According to DD-RSH-CAM, Pb substituting for Al (PbAl) in magnesium aluminate spinel in Fd-3m, #227 has a nearest-neighbour Pb–O distance, charge state -3 of 2.38 Å and an off-centre displacement of the Pb atom at charge -3 of 0.02 Å.